According to r2SCAN, cleavage through a sheet of La on Cu sites in the (111) plane of Cu (Fm-3m) (4.52 La per nm² or 1 per 4 primitive cells of the plane, neutral cell, cut between atomic planes 2.06 Å apart) (remark: this method missed its lab check; the guests by themselves already part the crystal) has a change in relaxed cleavage energy per lanthanum atom (energy of segregation from the crystal to the cleaved surface, negative means embrittlement) of -2.21 eV and a relative change in relaxed work of separation with respect to the pure crystal of -51.0 %.